Simulation summary

Calculations on a Sb_Cd center (site 5 of 5) in trigonal Cd₅HgZn₂Se₈ in P3m1, #156 (20% Sb doping) with revTPSS yield a calculated gap between filled and empty levels of 0.000 eV.
Calculations on a Ge_Ga center (site 1 of 5) in monoclinic Ga₅AlPAs₅ in Pm, #6 (substitution level 1/10) with PBE yield a calculated gap between filled and empty levels of 0.000 eV.
With LDA, we obtain for a V_S (q = 0) center in 2H-MoS₂ in P6₃/mmc, #194 (+0.75% biaxial strain in the (0001) plane, 24-atom supercell) a calculated gap between filled and empty levels of 0.031 eV.
With PBE, we obtain for an Al_Ga center in chalcopyrite CuGaSe₂ (substitution level 1/8) a calculated gap between filled and empty levels of 0.076 eV.